Simulation summary

crystal	symmetry	functional	result
Ra2CdWO6	Fm-3m	r²SCAN	electrons per atom (filled shells, Cd 4d) 10; band centre from the valence band top (filled shells, Cd 4d) -6.38 eV; electrons per atom (filled shells, W 5d) 3.1; band centre from the valence band top (filled shells, W 5d) -3.74 eV; electrons per atom (filled shells, O 2p) 5.1; band centre from the valence band top (filled shells, O 2p) -1.80 eV
HfZrNb4	F-43m	r²SCAN	electrons per atom (filled shells, Hf 5d) 2.7; band centre from the Fermi level (filled shells, Hf 5d) -1.10 eV; electrons per atom (filled shells, Zr 4d) 2.9; band centre from the Fermi level (filled shells, Zr 4d) -1.05 eV; electrons per atom (filled shells, Nb 4d) 4.4; band centre from the Fermi level (filled shells, Nb 4d) -1.46 eV
RbVF$_{3}$	#221	r2SCAN+U	electrons per atom (filled shells, Rb 4p) 6.0; band centre from the valence band top (filled shells, Rb 4p) -11.25 eV; electrons per atom (filled shells, V 3d) 3.4; band centre from the valence band top (filled shells, V 3d) -0.78 eV; electrons per atom (filled shells, F 2p) 5.7; band centre from the valence band top (filled shells, F 2p) -5.92 eV
TbCuS2	P21/c	r²SCAN	electrons per atom (filled shells, Tb 5d) 1.9; electrons per atom (filled shells, Cu 3d) 9.7; band centre from the valence band top (filled shells, Cu 3d) -2.14 eV; electrons per atom (filled shells, S 3p) 4.8; band centre from the valence band top (filled shells, S 3p) -3.38 eV
MgInSi	#11	r²SCAN	electrons per atom (filled shells, In 5s) 1.3; band centre from the Fermi level (filled shells, In 5s) -5.32 eV; electrons per atom (filled shells, In 5p) 2.2; band centre from the Fermi level (filled shells, In 5p) -3.23 eV; electrons per atom (filled shells, Si 3p) 3.3; band centre from the Fermi level (filled shells, Si 3p) -3.69 eV
RbBa(NH$_{2}$)$_{3}$	#15	r²SCAN	electrons per atom (filled shells, Rb 4p) 6.0; band centre from the valence band top (filled shells, Rb 4p) -10.53 eV; electrons per atom (filled shells, Ba 5p) 6.0; band centre from the valence band top (filled shells, Ba 5p) -11.42 eV; electrons per atom (filled shells, N 2p) 4.6; band centre from the valence band top (filled shells, N 2p) -2.53 eV
Cd$_{2}$GeCl$_{6}$	#162	r2SCAN+rVV10	electrons per atom (filled shells, Cd 4d) 10; band centre from the valence band top (filled shells, Cd 4d) -7.67 eV; electrons per atom (filled shells, Ge 4s) 2.0; band centre from the valence band top (filled shells, Ge 4s) -5.72 eV; electrons per atom (filled shells, Ge 4p) 1.5; electrons per atom (filled shells, Cl 3p) 5.5
Zr$_{2}$Cu$_{3}$AuAl$_{2}$	#156	r²SCAN	electrons per atom (filled shells, Zr 4d) 3.2; band centre from the Fermi level (filled shells, Zr 4d) -2.48 eV; electrons per atom (filled shells, Cu 3d) 9.7; band centre from the Fermi level (filled shells, Cu 3d) -3.68 eV; electrons per atom (filled shells, Au 5d) 9.5; band centre from the Fermi level (filled shells, Au 5d) -5.94 eV
LaZn2Al	Cmcm	r²SCAN	electrons per atom (filled shells, La 5d) 2.8; band centre from the Fermi level (filled shells, La 5d) -2.26 eV; electrons per atom (filled shells, La 4f) 0.2; band centre from the Fermi level (filled shells, La 4f) -1.54 eV; electrons per atom (filled shells, Zn 3d) 9.9; band centre from the Fermi level (filled shells, Zn 3d) -7.49 eV
Nb$_{12}$Ga$_{3}$Si	#47	r²SCAN	electrons per atom (filled shells, Si 3p) 2.8; band centre from the Fermi level (filled shells, Si 3p) -3.41 eV
La$_{3}$Pd$_{3}$Zn$_{8}$	#71	r²SCAN	electrons per atom (filled shells, Zn 3d) 10; band centre from the Fermi level (filled shells, Zn 3d) -7.41 eV
AgTi$_{4}$Se$_{8}$	#166	r²SCAN	electrons per atom (filled shells, Ag 4d) 9.8; band centre from the Fermi level (filled shells, Ag 4d) -4.00 eV; electrons per atom (filled shells, Ti 3d) 2.7; band centre from the Fermi level (filled shells, Ti 3d) -3.07 eV; electrons per atom (filled shells, Se 4p) 4.6; band centre from the Fermi level (filled shells, Se 4p) -3.27 eV
Ti$_{3}$TaSe$_{8}$	#166	r2SCAN+rVV10	electrons per atom (filled shells, Ti 3d) 2.7; band centre from the Fermi level (filled shells, Ti 3d) -3.02 eV; electrons per atom (filled shells, Ta 5d) 3.7; electrons per atom (filled shells, Se 4p) 4.4; band centre from the Fermi level (filled shells, Se 4p) -3.22 eV
MoMn3Pt12	P4/mmm	r²SCAN	electrons per atom (filled shells, Mo 4d) 5.1; band centre from the Fermi level (filled shells, Mo 4d) -3.56 eV; electrons per atom (filled shells, Mn 3d) 5.5; band centre from the Fermi level (filled shells, Mn 3d) -2.92 eV; electrons per atom (filled shells, Pt 5d) 9.0; band centre from the Fermi level (filled shells, Pt 5d) -3.62 eV
Y$_{2}$Pt$_{8}$Sb	#38	r²SCAN	electrons per atom (filled shells, Y 4d) 1.9; band centre from the Fermi level (filled shells, Y 4d) -3.15 eV; electrons per atom (filled shells, Pt 5d) 9.0; band centre from the Fermi level (filled shells, Pt 5d) -3.43 eV; electrons per atom (filled shells, Sb 5s) 1.6; band centre from the Fermi level (filled shells, Sb 5s) -10.68 eV
Cs2AgNiCl6	I4/mmm	r2SCAN+U+rVV10	electrons per atom (filled shells, Cs 5p) 6.0; band centre from the Fermi level (filled shells, Cs 5p) -6.44 eV; electrons per atom (filled shells, Ag 4d) 9.6; band centre from the Fermi level (filled shells, Ag 4d) -3.32 eV; electrons per atom (filled shells, Ni 3d) 8.3; band centre from the Fermi level (filled shells, Ni 3d) -3.79 eV
Pt2Cu5Ge	Pbam	r²SCAN	electrons per atom (filled shells, Ge 4p) 3.1; band centre from the Fermi level (filled shells, Ge 4p) -5.14 eV
La$_{2}$Rh$_{3}$PtP$_{4}$	#115	r²SCAN	electrons per atom (filled shells, Pt 5d) 8.9; band centre from the Fermi level (filled shells, Pt 5d) -4.09 eV; electrons per atom (filled shells, P 3p) 3.5; band centre from the Fermi level (filled shells, P 3p) -4.48 eV
W$_{2}$Ru$_{5}$Ir	#38	r²SCAN	electrons per atom (filled shells, W 5d) 4.8; band centre from the Fermi level (filled shells, W 5d) -2.98 eV; electrons per atom (filled shells, Ru 4d) 7.2; band centre from the Fermi level (filled shells, Ru 4d) -2.87 eV; electrons per atom (filled shells, Ir 5d) 7.8; band centre from the Fermi level (filled shells, Ir 5d) -3.63 eV
Zr$_{2}$NiIr$_{3}$Si$_{4}$	#115	r²SCAN	electrons per atom (filled shells, Zr 4d) 3.0; band centre from the Fermi level (filled shells, Zr 4d) -2.56 eV; electrons per atom (filled shells, Ni 3d) 8.8; band centre from the Fermi level (filled shells, Ni 3d) -2.59 eV; electrons per atom (filled shells, Ir 5d) 8.1; band centre from the Fermi level (filled shells, Ir 5d) -3.75 eV
MnV$_{5}$I$_{12}$	#12	r2SCAN+U+rVV10	electrons per atom (filled shells, Mn 3d) 5.2; band centre from the valence band top (filled shells, Mn 3d) -4.31 eV; electrons per atom (filled shells, V 3d) 3.7; band centre from the valence band top (filled shells, V 3d) -0.86 eV; electrons per atom (filled shells, I 5p) 5.4; band centre from the valence band top (filled shells, I 5p) -2.54 eV
ZrGaSn	#63	r²SCAN	electrons per atom (filled shells, Sn 5s) 1.3; band centre from the Fermi level (filled shells, Sn 5s) -7.61 eV; electrons per atom (filled shells, Sn 5p) 2.6; band centre from the Fermi level (filled shells, Sn 5p) -3.40 eV
Rb$_{2}$ZnSnTe$_{4}$	#121	r2SCAN+rVV10	electrons per atom (filled shells, Rb 4p) 6.0; band centre from the valence band top (filled shells, Rb 4p) -11.03 eV; electrons per atom (filled shells, Zn 3d) 10; band centre from the valence band top (filled shells, Zn 3d) -6.39 eV; electrons per atom (filled shells, Sn 5s) 1.4; band centre from the valence band top (filled shells, Sn 5s) -7.54 eV
Ag3ZrF7	Cm	r²SCAN	electrons per atom (filled shells, Ag 4d) 9.9; band centre from the valence band top (filled shells, Ag 4d) -0.91 eV; electrons per atom (filled shells, Zr 4d) 1.5; band centre from the valence band top (filled shells, Zr 4d) -5.01 eV; electrons per atom (filled shells, F 2p) 5.6; band centre from the valence band top (filled shells, F 2p) -3.88 eV